Computed values

Crystal & Space group & Theory & m$_{e}$* [m₀] \\
\hline
Cl$_{3}$CsTl & Fm$\bar{3}$m, #225 & r²SCAN & 0.32 \\